DFT results

AgPt$_2$Mo [No. 123], (110) surface, 7.9 Å thick layer by r2SCAN+SOC => DOS within ~0.2 eV of E$_F$ 0.680 states/eV per atom
Al$_3$GaAs$_4$ [No. 160], Pb substitutional on Al (Pb$_{\mathrm{Al}}$) (site 4 of 6), site fraction 1/18 by DFT-LDA (remark: doubtful: it includes the strain energy of another functional's geometry) => substitution energy 2.05 eV
Pd$_4$HfSc$_3$ [No. 166], (11$\bar{2}$0) surface, 6.9 Å thick layer by HSE06 hybrid DFT => theoretical bandgap 0.00 eV
Bi$_2$Se$_3$O$_{10}$ [No. 15], Mn substitutional on Se (Mn$_{\mathrm{Se}}$) (3-fold site), site fraction 1/6 by SCAN+rVV10 (remark: doubtful: it includes the strain energy of another functional's geometry) => substitution energy -2.53 eV